| compound | case | theory | remark | result |
|---|---|---|---|---|
| copper impurity at the CSL Σ5 (210)[001] symmetric tilt boundary in fcc rhodium | A = 0.81 nm² per solute | DFT (PBEsol) | only its sign in r2SCAN was checked against measurements | Rice-Wang change in work of separation per solute atom, solute at its most stable site on either fracture surface (negative if embrittling) -0.62 eV |
| Co at the Σ13 (431)[-111] STGB in fcc Cu | A = 0.98 nm² per solute | RPBE | only its sign in r2SCAN was checked against measurements | effect of solute on work of separation, per solute atom, Rice-Wang (positive = cohesion-enhancing, negative = embrittling), without solute rearrangement to other surface sites 0.26 eV |
| W at the coincidence interface of Mo(110) with Ta-terminated WC-type TaN(0001) | one solute atom per 1.05 nm², matched at 15:14 surface cells, rotated by 0.4°, TaN strained by 1.4% and -0.7% | r2SCAN meta-GGA | this method missed its lab check; an idealized interface, with no sites tried inside the TaN; the host has moments that may be an artifact | Rice-Wang change in work of separation per solute atom, solute on the TaN fracture surface (negative if embrittling) 1.64 eV; solute-induced change in the work of separation per unit area, with the solute left on the TaN fracture surface 0.25 J m⁻² |
| Al at the coincidence interface of Rh(111) with cubic (3C) SiC(111) terminated by Si | area per solute 0.75 nm², supercell with 4:3 surface cells, rotation angle 30°, in-plane strains in SiC of 0.7% and 0.7% | RPBE | the same calculation in r2SCAN missed its lab check; an idealized interface, with no sites tried inside the SiC; the conductor would break within itself first | Δ(2γ_int) per solute atom in the Rice-Wang model, solute on the Rh fracture surface (negative = embrittling) -0.20 eV |
| interstitial hydrogen at the Σ3 (111)[1-10] symmetric tilt GB in NiAl (CsCl structure type) | A = 0.57 nm² per solute | RPBE | not checked against measurements | Rice-Wang change in work of separation per solute atom, solute at its most stable site on either fracture surface (negative if embrittling) -0.53 eV |
| Si segregating to the (21-31) twin boundary of hexagonal close-packed Ru | A = 0.93 nm² per solute | DFT (PBEsol) | only its sign in r2SCAN was checked against measurements | effect of solute on work of separation, per solute atom, Rice-Wang (positive = cohesion-enhancing, negative = embrittling), without solute rearrangement to other surface sites -0.10 eV |
| interstitial N at the Σ3 (111)[1-10] symmetric tilt grain boundary in fluorite NiSi2 | A = 0.88 nm² per solute | r2SCAN meta-GGA | not checked against measurements | Rice-Wang change in work of separation per solute atom, solute at its most stable site on either fracture surface (negative if embrittling) 0.01 eV; work of separation with solute minus that without, per area (solute at the most stable site of either fracture surface) 0.00 J m⁻²; surface binding energy of the solute with respect to an interstitial site in bulk NiSi2, most stable site on either fracture surface, negative for binding -0.80 eV |
| substitutional P on Si sites at the (114)[1-10] symmetric tilt grain boundary of C11b-WSi2 | A = 0.82 nm² per solute | RPBE | not checked against measurements | effect of solute on work of separation, per solute atom, Rice-Wang (positive = cohesion-enhancing, negative = embrittling), without solute rearrangement to other surface sites -0.64 eV |
| S-doped Σ13 (510)[001] symmetric tilt grain boundary in bcc Mo | A = 0.76 nm² per solute | DFT (PBEsol) | only its sign in r2SCAN was checked against measurements | effect of solute on work of separation, per solute atom, Rice-Wang (positive = cohesion-enhancing, negative = embrittling), without solute rearrangement to other surface sites -1.67 eV |
| H at the coincidence interface of Mo(001) with TiN(001) | one solute atom per 0.79 nm², matched at 8:9 surface cells, rotated by 45°, TiN strained by -0.7% and -0.7% | DFT (PBEsol) | the same calculation in r2SCAN missed its lab check; an idealized interface, with no sites tried inside the TiN | Δ(2γ_int) per solute atom in the Rice-Wang model, solute on the Mo fracture surface (negative = embrittling) -0.51 eV |
| In solute at the CSL-matched Cu(111)‖Ru(0001) interface | area per solute 0.72 nm², surface cell ratio 13:12, relative rotation 16.1°, residual Ru strain -2.7% / -2.7% | r2SCAN meta-GGA | this method missed its lab check; an idealized interface, with no sites tried inside the Ru; the conductor would break within itself first | Δ(2γ_int) per solute atom in the Rice-Wang model, solute on the Ru fracture surface (negative = embrittling) -0.78 eV; areal change in interface separation energy caused by the solute, solute left on the Ru surface -0.17 J m⁻² |
| Cl substituting for Ti at the coincidence interface of C54 TiSi2(001) with bcc Ta(110) | one solute atom per 1.18 nm², matched at 6:15 surface cells, rotated by 10.7°, Ta strained by 1.6% and 0.2%, with a the shortest axis and c the longest | DFT (PBEsol) | the same calculation in r2SCAN missed its lab check; an idealized interface, with no sites tried inside the Ta; the conductor would break within itself first | Δ(2γ_int) per solute atom in the Rice-Wang model, solute on the Ta fracture surface (negative = embrittling) -3.60 eV |